First-principles data

orthorhombic Sr$_{2}$Cu$_{3}$O$_{5}$ [Cmmm, No. 65]; DFT-LDA; electronic density of states near the Fermi level (within about 0.4 eV) 0.293 states/eV per atom
Mn2Co21B6 [Fm-3m], Cu substituting for Co (3-fold site), 1 in 21; SOGGA11; electronic density of states near the Fermi level (within about 0.4 eV) 1.293 states/eV per atom; spin polarisation near the Fermi level -21.36 %; total spin magnetic moment of the cell 25 μ_B; highest spin moment of any atom 2.879 μ_B
CrAl2 [Cmcm]; AM05; electronic density of states near the Fermi level (within about 0.4 eV) 0.508 states/eV per atom; highest spin moment of any atom 1.941 μ_B
rhombohedral UB$_{2}$C [R$\bar{3}$m, No. 166]; DFT-LDA; electronic density of states near the Fermi level (within about 0.4 eV) 1.050 states/eV per atom; spin polarisation near the Fermi level 23.48 %; highest spin moment of any atom 1.291 μ_B
A15 Nb$_{3}$Ir, lutetium substitutional on iridium (Lu$_{\mathrm{Ir}}$), 25% Lu substitution; DFT-LDA; electronic density of states near the Fermi level (within about 0.4 eV) 0.906 states/eV per atom
Cr3Se4 [P-1]; r2SCAN meta-GGA; electronic density of states near the Fermi level (within about 0.4 eV) 0.365 states/eV per atom; highest spin moment of any atom 3.039 μ_B [lab value: Cr3Se4 (C2/m): ordered moment 4 μB (for Cr, 4.2 K, Cr I site)]
tetragonal CrNi$_{7}$ [P4/mmm, No. 123], neutral nickel monovacancy (V$_{\mathrm{Ni}}$) (site 3 of 3), 32 atoms/cell; DFT (PBEsol); electronic density of states near the Fermi level (within about 0.4 eV) 1.582 states/eV per atom; highest spin moment of any atom 1.095 μ_B
rhombohedral Sc$_{2}$Co$_{3}$Ga [R$\bar{3}$m, No. 166], titanium substitutional on scandium (Ti$_{\mathrm{Sc}}$), on 1 of 8 sublattice sites; r2SCAN meta-GGA; electronic density of states near the Fermi level (within about 0.4 eV) 1.171 states/eV per atom
tetragonal Mg$_{5}$IrPt$_{4}$ [P4/mmm, No. 123]; DFT (PBEsol) (remark: doubtful); electronic density of states near the Fermi level (within about 0.4 eV) 0.362 states/eV per atom
rhombohedral ScYAsSb [R3m, No. 160]; r2SCAN meta-GGA; electronic density of states near the Fermi level (within about 0.4 eV) 0.144 states/eV per atom
orthorhombic SrNiIn [Pnma, No. 62]; HSE06 hybrid DFT; electronic density of states near the Fermi level (within about 0.4 eV) 0.448 states/eV per atom
tetragonal ordered MnFeCoGa$_{0.5}$Al$_{0.5}$ [P$\bar{4}$m2, No. 115]; optPBE-vdW; electronic density of states near the Fermi level (within about 0.4 eV) 0.854 states/eV per atom; spin polarisation near the Fermi level 76.35 %; highest spin moment of any atom 2.389 μ_B
TaW4S9Te [R3m], neutral W vacancy (site 2 of 4), 45-atom cell; r2SCAN+rVV10; electronic density of states near the Fermi level (within about 0.4 eV) 0.225 states/eV per atom
hexagonal MgTi$_{2}$C [P6$_{3}$/mmc, No. 194], neutral magnesium monovacancy (V$_{\mathrm{Mg}}$), 32 atoms/cell; TM; electronic density of states near the Fermi level (within about 0.4 eV) 0.746 states/eV per atom
hexagonal Ba$_{3}$ZrRu$_{2}$O$_{9}$ [P6$_{3}$/mmc, No. 194], manganese substitutional on ruthenium (Mn$_{\mathrm{Ru}}$), on 1 of 4 sublattice sites; DFT (PBEsol) (remark: doubtful: the cells may be in different spin or electronic states, so their differences needn't come from the stated change); electronic density of states near the Fermi level (within about 0.4 eV) 0.327 states/eV per atom
orthorhombic Sr$_{5}$Au$_{2}$Ga [Fmmm, No. 69]; r2SCAN+D3(BJ)-ATM; electronic density of states near the Fermi level (within about 0.4 eV) 0.733 states/eV per atom
CrKNa<sub>2</sub>O<sub>4</sub> [I-42m], substitutional Rb on the K site, 1 in 4; DFT (PBEsol); electronic density of states near the Fermi level (within about 0.4 eV) 0.334 states/eV per atom; spin polarisation near the Fermi level 98.53 %; total spin magnetic moment of the cell 4 μ_B; highest spin moment of any atom 0.784 μ_B
trigonal ZrTaSe$_{2}$Te$_{2}$ [P$\bar{3}$m1, No. 164], neutral tellurium self-interstitial (Te$_{\mathrm{i}}$), 24 atoms/cell; HSE06+D3(BJ); electronic density of states near the Fermi level (within about 0.4 eV) 0.314 states/eV per atom
orthorhombic In$_{5}$Bi$_{2}$Te [Fmm2, No. 42], neutral bismuth monovacancy (V$_{\mathrm{Bi}}$), 32 atoms/cell; BEEF-vdW; electronic density of states near the Fermi level (within about 0.4 eV) 0.441 states/eV per atom
anti-ThCr2Si2-type La$_{2}$BiO$_{2}$, cadmium substitutional on bismuth (Cd$_{\mathrm{Bi}}$), on 1 of 5 sublattice sites; DFT (PBEsol); electronic density of states near the Fermi level (within about 0.4 eV) 0.232 states/eV per atom
tetragonal HfPd$_{2}$In [P4/mmm, No. 123], neutral indium on the palladium site (In$_{\mathrm{Pd}}$), 32 atoms/cell; r2SCAN+SOC; electronic density of states near the Fermi level (within about 0.4 eV) 0.397 states/eV per atom
rhombohedral ScW$_{2}$Fe$_{9}$ [R$\bar{3}$m, No. 166]; r2SCAN meta-GGA; electronic density of states near the Fermi level (within about 0.4 eV) 0.645 states/eV per atom; spin polarisation near the Fermi level 6.33 %; highest spin moment of any atom 2.639 μ_B
Fe5Sb4 [I4/m], neutral Fe interstitial, 27-atom cell; r2SCAN meta-GGA; electronic density of states near the Fermi level (within about 0.4 eV) 0.591 states/eV per atom; spin polarisation near the Fermi level -23.56 %; total spin magnetic moment of the cell 39.37 μ_B; highest spin moment of any atom 2.765 μ_B
tetragonal Ta$_{2}$MoMn [P4/mmm, No. 123], vanadium substitutional on tantalum, on 1 of 16 sublattice sites; HSE06 hybrid DFT; electronic density of states near the Fermi level (within about 0.4 eV) 0.538 states/eV per atom
Ni2AuCu [I-4m2], neutral Ni vacancy (site 1 of 2), 32-atom cell; DFT (PBEsol); electronic density of states near the Fermi level (within about 0.4 eV) 1.250 states/eV per atom; spin polarisation near the Fermi level -35.83 %; total spin magnetic moment of the cell 5.3 μ_B; highest spin moment of any atom 0.373 μ_B
trigonal TiMoSi [P31m, No. 157]; DFT (PBEsol); electronic density of states near the Fermi level (within about 0.4 eV) 0.828 states/eV per atom
tetragonal ordered ZrIn$_{0.5}$Al$_{0.5}$ [I$\bar{4}$m2, No. 119], cadmium substitutional on indium (Cd$_{\mathrm{In}}$), 20% Cd substitution; r2SCAN+D3(BJ); electronic density of states near the Fermi level (within about 0.4 eV) 0.631 states/eV per atom
Ti10Ge3Si3 [Amm2], As substituting for Si (site 2 of 2), 1 in 6; HSE06 hybrid DFT; electronic density of states near the Fermi level (within about 0.4 eV) 0.437 states/eV per atom
cubic Ir$_{7}$Rh [Fm$\bar{3}$m, No. 225]; r2SCAN+SOC; electronic density of states near the Fermi level (within about 0.4 eV) 0.978 states/eV per atom
orthorhombic ScHfZr$_{6}$ [Amm2, No. 38], neutral hafnium on the scandium site (Hf$_{\mathrm{Sc}}$), 32 atoms/cell; r2SCAN+SOC; electronic density of states near the Fermi level (within about 0.4 eV) 0.875 states/eV per atom
Y4FeGa12 [Im-3m], neutral Ga vacancy (5-fold site), 34-atom cell; r2SCAN+rVV10; electronic density of states near the Fermi level (within about 0.4 eV) 0.332 states/eV per atom; spin polarisation near the Fermi level -12.97 %; highest spin moment of any atom 2.665 μ_B
trigonal Ca$_{3}$In$_{4}$Ge$_{2}$ [P31m, No. 157]; r2SCAN meta-GGA; electronic density of states near the Fermi level (within about 0.4 eV) 0.343 states/eV per atom